DFT results

RhAu<sub>7</sub> [Fm-3m], Ag-for-Au substitution (next to 12 Au), 1 out of 28 | HSEsol | density of states within about 0.4 eV of the Fermi level 0.398 states/eV per atom